Task: estimate the LAK result for amorphous Al₂O₃ between (0001)-oriented ruthenium electrodes (at interface 1) (remark: one small model of the interface; the same calculation in HSE06 failed its lab check).
Answer: electron barrier from the Fermi level to the oxide's CBM 2.05 eV

Q: What does LAK give for a TiN(111)/a-HfO₂/TiN(111) stack with 5.2 additional O atoms per nm² (at interface 1) (remark: one small model of the interface; the same calculation in HSE06 failed its lab check)?
A: The electron barrier from the Fermi level to the oxide's CBM is 0.39 eV.

Q: What does LAK give for a stack of monoclinic HfO2(001) between TaC(001) electrodes (at interface 1) (remark: one small model of the interface; the same calculation in HSE06 failed its lab check)?
A: The electron barrier from the Fermi level to the oxide's CBM is 0.63 eV.

Task: estimate the DFT (PBEsol) result for a W(110)/a-HfO₂/W(110) stack with 6.2 additional O atoms per nm² (at interface 1) (remark: one small model of the interface; the same calculation in HSE06 failed its lab check).
Answer: electron barrier from the Fermi level to the oxide's CBM 0.85 eV